Simulation summary

compound, symmetry, theory, formation energy per atom [eV atom⁻¹]
Au₄Ru₂Sc₃Zr₃, I4/mmm, HSE, -0.73